[DFT (LDA)] Ta3AlC2 in P63/mmc: electronic DOS in a window of about ±0.4 eV centered on the Fermi energy = 0.197 states/eV per atom
[DFT-PBEsol] (100)-oriented MnFe6 surface in C2/m, 8.9-Å-thick slab (remark: doubtful: it includes the strain energy of another functional's geometry): surface energy γ = 3.4 J/m2
[DFT (r2SCAN)] ordered Sn0.125Si0.375Ge0.5 in P-43m: mean atomic volume = 23 Å^3/atom
[PBEsol+D3(BJ)] InGaAlN3 in P21: theoretical electronic band gap = 1.7 eV
[MACE-MPA-0 (machine-learned potential)] NbMoO4, 2D sheet (remark: doubtful: the cell and its end members may not have kept one structure): mixing enthalpy ΔH_mix with respect to MoO2 and NbO2 in the same 2D structure = 18.34 meV per atom
[optB88-vdW] LiC6 in P6/mmm, (10-10) surface, 3.7 Å film: electronic DOS in a window of about ±0.2 eV centered on the Fermi energy = 0.184 states/eV per atom
[DFT (LDA)] (11-20)-oriented InAlAsSb surface in P3m1, 13.0-Å-thick slab: E_vac − E_VBM = 5.0 eV
[DFT-PBE] MgIn3Pt4Zn4 in Pmm2: electronic DOS in a window of about ±0.4 eV centered on the Fermi energy = 0.286 states/eV per atom
[HSE06@PBE] (11-20)-oriented ordered CdSe0.5Te0.5 surface in P3m1, 8.9-Å-thick slab: EA = 3.8 eV
[PBE+U] calcite CaCO3 in R-3c, Cu substituting for Ca, 16.7% Cu: net spin magnetisation per cell = 1 μB, largest local magnetic moment (spin contribution) = 0.728 μB
[DFT-PBEsol] TiVO4 in Cmmm, (100) surface, 12.9 Å film: electronic DOS in a window of about ±0.2 eV centered on the Fermi energy = 0.293 states/eV per atom, spin polarisation near the Fermi level = 95.67 %, largest local magnetic moment (spin contribution) = 0.942 μB
[PET-OMAD-S (machine-learned potential)] YScIn2N4 in P4/mmm, neutral Y-on-Sc antisite, 32-atom cell, from the pure elements: defect formation enthalpy ΔHf = 0.2 eV
[DFT-PBEsol] HfSn2GeO8 in Immm, neutral O vacancy (next to 1 Hf and 2 Sn), 24-atom cell, from the pure elements: defect formation enthalpy ΔHf = 4.4 eV
[hybrid DFT (HSE06)] marcasite-type OsP2, Os_{P}^0, calculated in a cell of 24 atoms (remark: doubtful: the moment doesn't fit the electron count, so bands are partly filled on this k-mesh): theoretical electronic gap between occupied and empty levels = 0.000 eV, net spin magnetisation per cell = 1.25 μB, largest local magnetic moment (spin contribution) = 0.942 μB
[DFT (r2SCAN)] TiSi in Cmmm, Hf substituting for Ti, 6.25% Hf: electronic DOS in a window of about ±0.4 eV centered on the Fermi energy = 0.546 states/eV per atom
[DFT-PBEsol] Ti2Ga in P63/mmc, Zn_{Ga}, sublattice concentration 1/12 (remark: doubtful: it includes the strain energy of another functional's geometry): substitution energy E_sub = 1.0 eV
[DFT (LDA)] WTiO4 in I-4m2, (100) surface, 3.9 Å film: vacuum work function = 4.3 eV
[DFT-PBEsol] Al2Cu in C2/m, (100) surface, 15.9 Å film: electronic DOS in a window of about ±0.2 eV centered on the Fermi energy = 0.387 states/eV per atom
[HSE06@PBE] In3GaAl2N6 in P3m1, Al_{In}^0 (site 3 of 3), calculated in a cell of 36 atoms: theoretical maximum gap around the Fermi energy = 1.844 eV, theoretical electronic gap between occupied and empty levels = 1.844 eV
[HSE06@PBE] (110)-oriented Rb4HCl3 surface in P4/mmm, 6.5-Å-thick slab: theoretical min. direct gap = 3.977 eV
[DFT-PBEsol] (10-10)-oriented epsilon-TaN surface in P-62m, 16.5-Å-thick slab: electronic DOS in a window of about ±0.2 eV centered on the Fermi energy = 0.237 states/eV per atom
[DFT (LDA)] MgCdZn2O4 in Pm, Ag_{Cd}, sublattice concentration 1/4: net spin magnetisation per cell = 1 μB, largest local magnetic moment (spin contribution) = 0.279 μB
[WC] (11-20)-oriented ordered InP0.5As0.5 surface in P3m1, 8.6-Å-thick slab: E_vac − E_VBM = 5.2 eV
[HSE06@PBE] (11-20)-oriented ordered Al0.5Ga0.5N surface in P3m1, 6.3-Å-thick slab: theoretical electronic band gap = 3.4 eV